Calculations on Ta3W [No. 71] with r2SCAN yield a thermal expansion at 300 K (a) of 5.4 ppm/K, a thermal expansion at 300 K (b) of 5.2 ppm/K and a thermal expansion at 300 K (c) of 5.9 ppm/K. Calculations on Ca2PdF6 [No. 64] with r2SCAN yield an electronic permittivity of 2.53, an ionic permittivity of 4.14, a refractive index of 1.59, a birefringence of 0.049, a reflectance below the gap of 0.052 and an electronic polarisability of 9.76 Å³ per formula unit. With r2SCAN, we obtain for RbGaPH [No. 156] (remark: without LO-TO splitting) a highest zone-center phonon of 1644 cm-1. With HSE06, we obtain for p-type conduction in Tm(HCO2)3 [No. 160] a Seebeck coefficient at 900 K (doping 1e+18 per cm³) of 857 μV/K, a Seebeck coefficient at 900 K (doping 1e+19 per cm³) of 658 μV/K, a Seebeck coefficient at 900 K (doping 1e+20 per cm³) of 460 μV/K and a Seebeck coefficient at 900 K (doping 1e+21 per cm³) of 260 μV/K.